First-principles data

When the H<sub>i</sub>–As<sub>Si</sub> pair in alpha-quartz silica (charge -1, spin 1/2, about C1 symmetry, nucleus: O with 1 Si at 1.58 Å and 1 As at 1.98 Å, 1.98 Å from the atom with the most spin) is calculated with r2SCAN on HSE06 geometries (remark: this charge is never the stable one), the electric quadrupole interaction constant eQV_zz/h of O-17 is 3.57 MHz and the Voronoi spin population of the atom is 0.058 electrons.